Simulation summary

Q: What does transition-state theory on r2SCAN+rVV10 give for the reaction Ru(tmm)(CO)3 → Ru(tmm)(CO)2* + CO (Ru(tmm)(CO)3 = tricarbonyl(trimethylenemethane)ruthenium) on chlorinated monoclinic HfO2(-111), with 2.3 terminal Cl and 6.9 bridging Cl per nm² (1.31 nm² cell, gas at 10 Pa) (remark: not checked against measurements; includes the strain of a crowded layer)?
A: The −kB d ln k_des/d(1/T) of the gaseous product at 250 °C is 0.11 eV, the log10 of the product desorption prefactor in s⁻¹ (250 °C) is 13.9 and the log10 k in s⁻¹ for the product desorption step at 250 °C is 12.8.